Simulation summary

Calculations on GeSn10C in P3m1 with PET-OMat-S (machine-learned potential) (remark: without LO-TO splitting) yield a highest-frequency Γ mode without LO–TO splitting of 496 cm-1. Calculations on BaPbHf2O6 in Imm2 with DFT-PBEsol (remark: without LO-TO splitting) yield a highest-frequency Γ mode without LO–TO splitting of 806 cm-1. Calculations on HfZn in P4/nmm with HISS (remark: without LO-TO splitting) yield a highest-frequency Γ mode without LO–TO splitting of 180 cm-1. Calculations on TaSe2 in P-6m2 with r2SCAN+D3(BJ) (remark: without LO-TO splitting) yield a highest-frequency Γ mode without LO–TO splitting of 269 cm-1. Calculations on Xe in Pm-3n with DFT (LDA) (remark: without LO-TO splitting) yield a highest-frequency Γ mode without LO–TO splitting of 81 cm-1. With DFT-PBEsol, we obtain for LuSbSe in I4/mmm (keeping the ScSbSe lattice) (remark: without LO-TO splitting) a highest-frequency Γ mode without LO–TO splitting of 186 cm-1. Calculations on Cd2MgSe2Te in Immm with DFT (r2SCAN) (remark: without LO-TO splitting) yield a highest-frequency Γ mode without LO–TO splitting of 207 cm-1. Calculations on Y6CoO12 in R-3 (keeping the Sc6CoO12 lattice) with DFT-PBEsol (remark: without LO-TO splitting) yield a highest-frequency Γ mode without LO–TO splitting of 759 cm-1. Calculations on K4TlF5 in I4 with DFT (r2SCAN) (remark: without LO-TO splitting) yield a highest-frequency Γ mode without LO–TO splitting of 230 cm-1. Calculations on CoNbO3 in R-3 with MACE-MPA-0 (machine-learned potential) (remark: without LO-TO splitting) yield a highest-frequency Γ mode without LO–TO splitting of 540 cm-1. With rVV10, we obtain for Ca2CdIBr5 in Cm (remark: without LO-TO splitting) a highest-frequency Γ mode without LO–TO splitting of 228 cm-1. Calculations on Hg3Zn3S4Se2 in P3m1 with DFT (r2SCAN) (remark: without LO-TO splitting) yield a highest-frequency Γ mode without LO–TO splitting of 326 cm-1.